{"compound": "CoGa2 intermetallic", "space_group": "P4/mmm, tetragonal", "system": "+2% biaxial strain in (110), no Poisson relaxation", "method": "DFT-HSE06", "calculated bandgap [eV]": 0.00}